Calculated properties

r2SCAN+rVV10 gives monolayer MoS2, after adsorbing 11.5 Cl per nm² (1.40 nm² cell) (remark: a rebuilt layer, which a real surface needn't reach; from a provisional projection) a mean ICOHP of the intact back bonds to S before the modification (lifted surface Mo bonded to 5 Cl of the added atoms) of -3.46 eV and a mean ICOHP of the intact back bonds to S after the modification (lifted surface Mo bonded to 5 Cl of the added atoms) of -3.16 eV.